Computed values

With PBEsol, we obtain for Mo3Nb3SiGe (space group R3) (remark: without LO-TO splitting) a top optical phonon of 310 cm⁻¹.

Calculations on C3H6Cl6Si3 (space group P-1) (pressure: 0.5 GPa) with rVV10 (remark: without LO-TO splitting) yield a top optical phonon of 3029 cm⁻¹.

With PET-MAD-S 1.6 (machine-learned potential), we obtain for MgV2B6 (space group P6/mmm) (remark: without LO-TO splitting) a top optical phonon of 859 cm⁻¹.

With PET-OMat-S (machine-learned potential), we obtain for Pd6Ba2SiAs (space group R-3m) (remark: without LO-TO splitting) a top optical phonon of 398 cm⁻¹.

Calculations on PdSc5Si4 (space group P4/mmm) with PET-OMat-S (machine-learned potential) (remark: doubtful: the cell's symmetry or starting geometry may have kept it from a lower structure; without LO-TO splitting) yield a top optical phonon of 269 cm⁻¹.

Calculations on Al8P5Bi3 (space group Amm2) with PBEsol (remark: without LO-TO splitting) yield a top optical phonon of 415 cm⁻¹.

Calculations on SnGaAgSe4 (space group Imma) with PBEsol (remark: without LO-TO splitting) yield a top optical phonon of 230 cm⁻¹.

Calculations on C15H10O2 (space group P-1) (pressure: 0.5 GPa) with r²SCAN+D3(BJ) (remark: without LO-TO splitting) yield a top optical phonon of 3237 cm⁻¹.

Calculations on γ-titanium aluminide ([110] axis strained by +2.25%, remaining dimensions unchanged) with LDA (remark: without LO-TO splitting) yield a top optical phonon of 310 cm⁻¹.

With PET-MAD-S 1.6 (machine-learned potential), we obtain for RbIBr6 (space group R-3m) (remark: without LO-TO splitting) a top optical phonon of 234 cm⁻¹.

Calculations on lithium hexafluorohafnate (space group P-31m) (pressure: 6 GPa) with r2SCAN (remark: without LO-TO splitting) yield a top optical phonon of 621 cm⁻¹.

Calculations on AlIn3P2Sb2 (space group Cm) with PET-MAD-S 1.6+D3(BJ) (machine-learned potential) (remark: without LO-TO splitting) yield a top optical phonon of 353 cm⁻¹.

Calculations on MnNi3La2Si4 (space group P-4m2) with PET-OMat-S (machine-learned potential) (remark: without LO-TO splitting) yield a top optical phonon of 338 cm⁻¹.

With PBEsol, we obtain for CuAg6 (space group R-3) (remark: without LO-TO splitting) a top optical phonon of 177 cm⁻¹.

With PET-OMAD-S (machine-learned potential), we obtain for Pb2SbTaO6 (space group R-3) (pressure: 6 GPa) (remark: without LO-TO splitting) a top optical phonon of 740 cm⁻¹.

With MEAM (force field), we obtain for Cu9Ni (space group Cm) (remark: without LO-TO splitting) a top optical phonon of 239 cm⁻¹.